Calculations on the gas-phase dissociative electron attachment e⁻ + W(NtBu)(NMe2)2 → W(NtBu)(NMe2) + NMe2⁻ with PBE0-D3(BJ)//ωB97X-D3(BJ) (remark: not checked against measurements; a ground state's spin is unsure) yield a thermochemical threshold energy at 0 K of 3.47 eV. Calculations on the electron-induced loss of a singly charged hydrogen cation from gas-phase WHF₄ leaving neutral WF₄ and 2 free electrons with PBE0-D3(BJ)//ωB97X-D3(BJ) (remark: not checked against measurements) yield a thermochemical threshold energy at 0 K of 16.00 eV. Calculations on the gas-phase dissociative ionization e⁻ + WOCl4(SMe2) → WOCl3(SMe2)⁺ + Cl + 2 e⁻ with ωB97M-V//ωB97X-D3(BJ) (remark: not checked against measurements) yield a thermochemical threshold energy at 0 K of 10.05 eV. With PBE0-D3(BJ)//ωB97X-D3(BJ), we obtain for the H-loss channel forming GeH₂(SiH₃)⁻ in DEA to gaseous GeH₃(SiH₃) (remark: not checked against measurements) a thermochemical threshold energy at 0 K of 1.40 eV. With ωB97M-V//ωB97X-D3(BJ), we obtain for the gas-phase dissociative ionization e⁻ + SnMe3(SMe) → SnMe3 + SMe⁺ + 2 e⁻ (remark: not checked against measurements) a thermochemical threshold energy at 0 K of 12.28 eV. Calculations on the gas-phase ion-pair formation e⁻ + WCp(CO)(NO) → W(CO)(NO)⁺ + Cp⁻ + e⁻ with ωB97M-V//ωB97X-D3(BJ) (remark: not checked against measurements; the double hybrid and the other functionals disagree; a ground state's spin is unsure; spin-contaminated) yield a thermochemical threshold energy at 0 K of 10.59 eV. Calculations on the electron-induced loss of a singly charged fluorine cation from gas-phase IrF₂Cl₂ leaving neutral IrFCl₂ and 2 free electrons with B2GP-PLYP-D3(BJ)//ωB97X-D3(BJ) (remark: not checked against measurements) yield a thermochemical threshold energy at 0 K of 20.68 eV. Calculations on dissociative electron capture by InCl₂(NSi₂H₆) in the gas phase giving InCl₂ + NSi₂H₆⁻ with B2GP-PLYP-D3(BJ)//ωB97X-D3(BJ) (remark: not checked against measurements) yield a thermochemical threshold energy at 0 K of 0.39 eV. Calculations on loss of neutral Ga(O₂CH) on electron ionization of gaseous Ga(O₂CH)₂ to leave a rearranged O₂CH⁺ cation and 2 free electrons with r²SCAN-D4//ωB97X-D3(BJ) (remark: not checked against measurements) yield a thermochemical threshold energy at 0 K of 10.13 eV. With r²SCAN-D4//ωB97X-D3(BJ), we obtain for the gas-phase dissociative electron attachment e⁻ + tBuBr → CH3CBr(CH2)CH3⁻ (as loosely held pieces) + H (parent molecule: tert-butyl bromide) (remark: not checked against measurements) a thermochemical threshold energy at 0 K of 0.88 eV. With ωB97M-V//ωB97X-D3(BJ), we obtain for the gas-phase dissociative ionization e⁻ + Si(CH2tBu)(OMe)3 → Si(CH2tBu)(OMe)2⁺ + OCH3 + 2 e⁻ (remark: not checked against measurements) a thermochemical threshold energy at 0 K of 10.78 eV. With PBE0-D3(BJ)//ωB97X-D3(BJ), we obtain for the gas-phase dissociative ionization e⁻ + Hf(NMe2)2(OH) → Hf(NMe2)(OH) + NMe2⁺ + 2 e⁻ (remark: not checked against measurements; a ground state's spin is unsure; the ion is taken intact, though it has a lower isomer) a thermochemical threshold energy at 0 K of 12.45 eV. Calculations on the gas-phase dissociative electron attachment e⁻ + HNsBu2 → CH3CH2CH(CH3)NHC(CH3)CH2CH3 + H⁻ (parent molecule: di-sec-butylamine) with PBE0-D3(BJ)//ωB97X-D3(BJ) (remark: not checked against measurements) yield a thermochemical threshold energy at 0 K of 3.03 eV. With B2GP-PLYP-D3(BJ)//ωB97X-D3(BJ), we obtain for the gas-phase DI channel e⁻ + TaF₄Cl → 2e⁻ + TaF₃Cl⁺ + F (remark: not checked against measurements) a thermochemical threshold energy at 0 K of 13.35 eV. With B2GP-PLYP-D3(BJ)//ωB97X-D3(BJ), we obtain for the gas-phase dissociative electron attachment e⁻ + GaMe2Ph → GaMe2 + Ph⁻ (remark: not checked against measurements) a thermochemical threshold energy at 0 K of 2.76 eV. With PBE0-D3(BJ)//ωB97X-D3(BJ), we obtain for the gas-phase dissociative electron attachment e⁻ + HfCl2(OMe) → HfCl(OMe)⁻ + Cl (remark: not checked against measurements) a thermochemical threshold energy at 0 K of 4.46 eV.